- bcc W(110) / 1 atomic plane of hcp Ti(0001) / bcc W(110) junction, listed from the bottom up, matched at 15:14:15 surface cells, strained by up to 1.3%, close-packed rows parallel: r²SCAN (remark: an idealized interface; a layer is distorted or partly rebuilt) layer spacing where the titanium meets the upper tungsten 2.26 Å, d_min(Ti–W) at the top Ti/W interface 2.69 Å
- the hcp Ru(0001) / CsCl-type RuSi(110) junction, listed from the bottom up, matched at 15:8 surface cells, strained by up to 0.8%, close-packed rows parallel: r²SCAN (remark: an idealized interface) vertical spacing between the top Ru plane and the bottom RuSi plane 2.20 Å, shortest Ru-Si distance between the lower Ru and the upper RuSi 2.44 Å, shortest Ru-Ru distance (between the lower Ru and the upper RuSi) 2.65 Å
- fcc Rh(111) / Mo-terminated A15 Mo3Si(001) junction, listed from the bottom up, matched at 15:4 surface cells, strained by up to 1.4%, each crystal's close-packed rows turned from the last one's by 14°: r²SCAN (remark: an idealized interface) vertical spacing between the top Rh plane and the bottom Mo3Si plane 0.08 Å, shortest Rh-Si distance between the lower Rh and the upper Mo3Si 2.29 Å, shortest Rh-Mo distance between the lower Rh and the upper Mo3Si 2.48 Å
- bcc W(110) / 4 atomic planes of bcc Ta(110) / fcc Cu(111) junction, listed from the bottom up, matched at 7:7:9 surface cells, strained by up to 3.8%, each crystal's close-packed rows turned from the last one's by 0° then 6°: r²SCAN (remark: an idealized interface) layer spacing where the tantalum meets the upper copper 2.31 Å, d_min(Ta–Cu) at the top Ta/Cu interface 2.69 Å
- hcp Ru(0001) / 4 atomic planes of W2N (fcc metal with ordered N in half of its octahedral holes)(001) / hcp Ru(0001) junction, listed from the bottom up, matched at 15:5:15 surface cells, strained by up to 2.4%, each crystal's close-packed rows turned from the last one's by 4° then 4°: r²SCAN (remark: an idealized interface; a layer is distorted or partly rebuilt; a lower structure may exist) interlayer distance from the underlying Ru to the W2N 2.39 Å, smallest ruthenium-nitrogen distance between the lower Ru and the W2N 2.16 Å, smallest ruthenium-tungsten distance between the lower Ru and the W2N 2.36 Å
- junction with 4 atomic layers of NaCl-type TiN(001) sandwiched between bcc Mo(110) electrodes, listed from the bottom up, matched at 7:5:7 surface cells, strained by up to 2.6%, each crystal's close-packed rows turned from the last one's by 9° then 9°: r²SCAN (remark: an idealized interface) interlayer distance from the underlying Mo to the TiN 2.13 Å, smallest molybdenum-nitrogen distance between the lower Mo and the TiN 2.12 Å, smallest molybdenum-titanium distance between the lower Mo and the TiN 2.55 Å
- junction with 4 atomic layers of NaCl-type TiC(001) sandwiched between bcc Mo(110) electrodes, listed from the bottom up, matched at 7:5:7 surface cells, strained by up to 2%, each crystal's close-packed rows turned from the last one's by 9° then 9°: r²SCAN (remark: an idealized interface) interlayer spacing between the TiC and the upper Mo 2.14 Å, minimum C-Mo distance at the interface between the TiC and the upper Mo 2.09 Å, minimum Ti-Mo distance at the interface between the TiC and the upper Mo 2.59 Å
- fcc Rh(111) / 6 atomic planes of Ta-terminated anti-CdI2-type Ta2N(0001) / fcc Rh(111) junction, listed from the bottom up, matched at 4:3:4 surface cells, strained by up to 0.6%, each crystal's close-packed rows turned from the last one's by 30° then 30°, the two leads aligned: r²SCAN (remark: an idealized interface) interlayer distance from the underlying Rh to the Ta2N 2.18 Å, smallest rhodium-nitrogen distance between the lower Rh and the Ta2N 3.49 Å, smallest rhodium-tantalum distance between the lower Rh and the Ta2N 2.43 Å
- L12 Al3Sc(111) / 4 atomic planes of bcc Ta(110) / L12 Al3Sc(111) junction, listed from the bottom up, matched at 4:15:4 surface cells, strained by up to 4%, each crystal's close-packed rows turned from the last one's by 22° then 22°, the two leads aligned: r²SCAN (remark: an idealized interface) interlayer spacing (between the Ta and the upper Al3Sc) 2.40 Å, shortest Ta–Al distance across the interface between Ta and the upper Al3Sc 2.62 Å, shortest Ta–Sc distance across the interface between Ta and the upper Al3Sc 2.73 Å
- interface between fcc Cu(111) and B20-type RhSi(001), listed from the bottom up, matched at 15:4 surface cells, strained by up to 2.4%, each crystal's close-packed rows turned from the last one's by 6°: r²SCAN (remark: an idealized interface) vertical spacing between the top Cu plane and the bottom RhSi plane 2.41 Å, shortest Cu-Si distance between the lower Cu and the upper RhSi 2.29 Å, shortest Cu-Rh distance between the lower Cu and the upper RhSi 2.38 Å
- Ta-terminated NaCl-type TaN(111)/fcc Cu(111) heterostructure, listed from the bottom up, matched at 9:13 surface cells, strained by up to 1.2%, each crystal's close-packed rows turned from the last one's by 14°: r²SCAN (remark: an idealized interface) interlayer spacing (between the lower TaN and the upper Cu) 2.20 Å, minimum N-Cu distance between the bottom TaN layer and the top Cu layer 3.50 Å, minimum Ta-Cu distance between the bottom TaN layer and the top Cu layer 2.48 Å
- body-centred cubic Mo(110) contact with a 3-atomic-layer rocksalt-structure TaN(111) interlayer, Ta-terminated, listed from the bottom up, matched at 6:5:6 surface cells, strained by up to 0.9%, each crystal's close-packed rows turned from the last one's by 19° then 19°: r²SCAN (remark: an idealized interface) interlayer spacing between the TaN and the upper Mo 2.40 Å, minimum N-Mo distance at the interface between the TaN and the upper Mo 3.71 Å, minimum Ta-Mo distance at the interface between the TaN and the upper Mo 2.62 Å
- the hcp Ru(0001) / 7 atomic planes of Ta-terminated rock-salt TaN(111) / 3 atomic planes of hcp Ru(0001) / fcc Cu(111) junction, listed from the bottom up, matched at 12:9:12:13 surface cells, strained by up to 1.4%, each crystal's close-packed rows turned from the last one's by 30° then 30° then 16°: r²SCAN (remark: an idealized interface; a lower structure may exist) layer spacing where the ruthenium meets the upper copper 2.28 Å, d_min(Ru–Cu) at the top Ru/Cu interface 2.46 Å
- fcc Cu(111) / 1 atomic plane of hcp Ru(0001) / fcc Cu(111) junction, listed from the bottom up, coherent, strained by up to 6.5%, close-packed rows parallel, the two leads aligned: r²SCAN (remark: an idealized interface) layer spacing where the ruthenium meets the upper copper 2.21 Å, d_min(Ru–Cu) at the top Ru/Cu interface 2.64 Å
- the fcc Ir(111) / one sheet of h-BN / fcc Ir(111) junction, listed from the bottom up, matched at 13:16:13 surface cells, strained by up to 1.2%, each crystal's close-packed rows turned from the last one's by 14° then 14°, the two leads twinned, taking the sheet's zigzag rows: r²SCAN+rVV10 (remark: an idealized interface) interlayer spacing (between the lower Ir and the h-BN) 3.24 Å, shortest Ir-B distance (between the lower Ir and the h-BN) 3.33 Å, shortest Ir-N distance (between the lower Ir and the h-BN) 2.87 Å
- Al-terminated θ-CuAl2(110) / 4 atomic planes of bcc W(110) / Al-terminated θ-CuAl2(110) junction, listed from the bottom up, matched at 4:11:4 surface cells, strained by up to 3%, each crystal's close-packed rows turned from the last one's by 14° then 14°: r²SCAN (remark: an idealized interface; a lower structure may exist) interlayer spacing (between the W and the upper CuAl2) 2.15 Å, shortest W–Al distance across the interface between W and the upper CuAl2 2.60 Å, shortest W–Cu distance across the interface between W and the upper CuAl2 2.59 Å
- MoSi2–TaN–MoSi2 sandwich (electrodes: C11b (110), interlayer: Ta-terminated NaCl-structure (111), 7 atomic planes), listed from the bottom up, matched at 3:7:3 surface cells, strained by up to 3.3%, each crystal's close-packed rows turned from the last one's by 19° then 19°: r²SCAN (remark: an idealized interface; a lower structure may exist) interplanar spacing across the interface between the lower MoSi2 and the TaN 2.33 Å, shortest Si-N distance across the bottom TaN/MoSi2 interface 3.65 Å, shortest Si-Ta distance across the bottom TaN/MoSi2 interface 2.48 Å, shortest Mo-N distance across the bottom TaN/MoSi2 interface 3.73 Å, shortest Mo-Ta distance across the bottom TaN/MoSi2 interface 2.67 Å
- the CsCl-type NiAl(110) / C54 TiSi2(001) junction, listed from the bottom up, matched at 8:5 surface cells, strained by up to 1.9%, each crystal's close-packed rows turned from the last one's by 24°, with a the shortest axis and c the longest: r²SCAN (remark: an idealized interface) interlayer spacing (between the lower NiAl and the upper TiSi2) 2.16 Å, minimum interatomic distance d_min(Al–Si) from the lower NiAl slab to the upper TiSi2 slab 2.47 Å, minimum interatomic distance d_min(Al–Ti) from the lower NiAl slab to the upper TiSi2 slab 2.88 Å, minimum interatomic distance d_min(Ni–Si) from the lower NiAl slab to the upper TiSi2 slab 2.30 Å, minimum interatomic distance d_min(Ni–Ti) from the lower NiAl slab to the upper TiSi2 slab 2.42 Å
- fcc Cu(001) / fcc Rh(001) interface, listed from the bottom up, matched at 10:9 surface cells, strained by up to 0.4%, each crystal's close-packed rows turned from the last one's by 18°: r²SCAN (remark: an idealized interface) interfacial separation between the underlying Cu and the overlying Rh 2.09 Å, Cu–Rh distance of closest approach at the interface with Rh on top of Cu 2.42 Å
- the bcc Mo(001) / Si-terminated fluorite CoSi2(001) junction, listed from the bottom up, matched at 13:9 surface cells, strained by up to 0.4%, each crystal's close-packed rows turned from the last one's by 34°: r²SCAN (remark: an idealized interface) vertical spacing between the top Mo plane and the bottom CoSi2 plane 1.74 Å, shortest Mo-Si distance between the lower Mo and the upper CoSi2 2.38 Å, shortest Mo-Co distance between the lower Mo and the upper CoSi2 2.84 Å
- the Si-terminated fluorite CoSi2(111) / one sheet of h-BN / Si-terminated fluorite CoSi2(111) junction, listed from the bottom up, matched at 4:9:4 surface cells, close-packed rows parallel, the two leads twinned, taking the sheet's zigzag rows: r²SCAN+rVV10 (remark: an idealized interface) interlayer spacing (between the lower CoSi2 and the h-BN) 3.35 Å, shortest Si-B distance (between the lower CoSi2 and the h-BN) 3.41 Å, shortest Si-N distance (between the lower CoSi2 and the h-BN) 3.40 Å
- Ru(0001)/RuAl(110) junction between hcp Ru and CsCl-type RuAl, listed from the bottom up, matched at 15:8 surface cells, strained by up to 2%, close-packed rows parallel: r²SCAN (remark: an idealized interface) vertical spacing between the top Ru plane and the bottom RuAl plane 2.23 Å, shortest Ru-Al distance between the lower Ru and the upper RuAl 2.62 Å, shortest Ru-Ru distance (between the lower Ru and the upper RuAl) 2.55 Å
- fcc-Ir(111)/rs-HfN(001)/fcc-Ir(111) with a 4-atomic-layer HfN film, listed from the bottom up, matched at 5:3:5 surface cells, strained by up to 2.7%, each crystal's close-packed rows turned from the last one's by 14° then 14°, the two leads aligned: r²SCAN (remark: an idealized interface) interlayer spacing between the HfN and the upper Ir 2.66 Å, minimum N-Ir distance at the interface between the HfN and the upper Ir 3.19 Å, minimum Hf-Ir distance at the interface between the HfN and the upper Ir 2.67 Å
- hcp Ru(0001) / 4 atomic planes of hcp Re(0001) / hcp Ru(0001) junction, listed from the bottom up, strained by up to 1.3%, close-packed rows parallel: r²SCAN (remark: an idealized interface) interface distance d_int between Re and the bottom Ru 2.13 Å, closest Ru–Re contact between the rhenium layer and the ruthenium below it 2.65 Å
- the N-terminated rock-salt TiN(111) / MnP-type NiSi(010) junction, listed from the bottom up, matched at 15:4 surface cells, strained by up to 3%, each crystal's close-packed rows turned from the last one's by 6°: r²SCAN (remark: an idealized interface) interlayer spacing (between the lower TiN and the upper NiSi) 1.66 Å, minimum interatomic distance d_min(N–Si) from the lower TiN slab to the upper NiSi slab 1.73 Å, minimum interatomic distance d_min(N–Ni) from the lower TiN slab to the upper NiSi slab 1.80 Å, minimum interatomic distance d_min(Ti–Si) from the lower TiN slab to the upper NiSi slab 2.77 Å, minimum interatomic distance d_min(Ti–Ni) from the lower TiN slab to the upper NiSi slab 2.69 Å
- CsCl-type NiAl(110) / one sheet of h-BN / CsCl-type NiAl(110) junction, listed from the bottom up, matched at 9:20:9 surface cells, strained by up to 1.6%, each crystal's close-packed rows turned from the last one's by 14° then 14°, taking the sheet's zigzag rows: r²SCAN+rVV10 (remark: an idealized interface; a lower structure may exist) interlayer spacing (between the h-BN and the upper NiAl) 3.60 Å, shortest B-Al distance (between the h-BN and the upper NiAl) 3.56 Å, shortest B-Ni distance (between the h-BN and the upper NiAl) 3.69 Å, shortest N-Al distance (between the h-BN and the upper NiAl) 3.46 Å, shortest N-Ni distance (between the h-BN and the upper NiAl) 3.68 Å
- fcc Ir(111) / 4 atomic planes of fcc Rh(111) / fcc Ir(111) junction, listed from the bottom up, strained by up to 0.8%, close-packed rows parallel, the two leads aligned: r²SCAN (remark: an idealized interface) layer spacing where the rhodium meets the upper iridium 2.20 Å, d_min(Rh–Ir) at the top Rh/Ir interface 2.70 Å
- Al-terminated θ-CuAl2(110) / 4 atomic planes of rock-salt TiN(001) / Al-terminated θ-CuAl2(110) junction, listed from the bottom up, matched at 5:12:5 surface cells, strained by up to 2.8%, each crystal's close-packed rows turned from the last one's by 16° then 16°: r²SCAN (remark: an idealized interface; a lower structure may exist) interplanar spacing across the interface between the lower CuAl2 and the TiN 2.07 Å, shortest Al-N distance across the bottom TiN/CuAl2 interface 1.89 Å, shortest Al-Ti distance across the bottom TiN/CuAl2 interface 2.74 Å, shortest Cu-N distance across the bottom TiN/CuAl2 interface 1.95 Å, shortest Cu-Ti distance across the bottom TiN/CuAl2 interface 2.59 Å
- rocksalt-TaC(001)/fcc-Rh(111) interface, listed from the bottom up, matched at 3:5 surface cells, strained by up to 2.2%, each crystal's close-packed rows turned from the last one's by 14°: r²SCAN (remark: an idealized interface) interlayer spacing (between the lower TaC and the upper Rh) 2.22 Å, minimum C-Rh distance between the bottom TaC layer and the top Rh layer 2.05 Å, minimum Ta-Rh distance between the bottom TaC layer and the top Rh layer 2.58 Å
- two-terminal structure with fcc Ir(111) leads joined by a bcc Nb(110) film of 4 atomic layers, listed from the bottom up, matched at 6:5:6 surface cells, strained by up to 0.8%, each crystal's close-packed rows turned from the last one's by 19° then 19°, the two leads aligned: r²SCAN (remark: an idealized interface) layer spacing where the niobium meets the upper iridium 2.31 Å, d_min(Nb–Ir) at the top Nb/Ir interface 2.51 Å
- bcc Mo(110) / CrB-type HfAl(001) junction, listed from the bottom up, matched at 12:5 surface cells, strained by up to 2.6%, close-packed rows parallel: r²SCAN (remark: an idealized interface) vertical spacing between the top Mo plane and the bottom HfAl plane 2.28 Å, shortest Mo-Al distance between the lower Mo and the upper HfAl 2.54 Å, shortest Mo-Hf distance between the lower Mo and the upper HfAl 2.80 Å
- fcc Cu/CsCl-type OsAl interface with (111)/(110) orientation, listed from the bottom up, matched at 12:5 surface cells, strained by up to 1.7%, each crystal's close-packed rows turned from the last one's by 5°: r²SCAN (remark: an idealized interface) vertical spacing between the top Cu plane and the bottom OsAl plane 2.19 Å, shortest Cu-Al distance between the lower Cu and the upper OsAl 2.53 Å, shortest Cu-Os distance between the lower Cu and the upper OsAl 2.55 Å